Calculated properties

According to rev-vdW-DF2, the reaction Sc(cyclo[CCHCHCHCH])CpCl* → ScCpCl* + cyclo[CCHCHCHCH]* on Sc/Si-terminated ScSi(010) (axes c < a < b) (remark: the saddle has no imaginary mode on a rigid slab; DFT didn't follow the whole path) has a scandium-carbon distance in the activated complex (bond being broken) of 3.30 Å, a net adsorbate charge at the transition state from Bader analysis of -1.33 e and an E_ZPE(TS) − E_ZPE(IS) of -0.03 eV.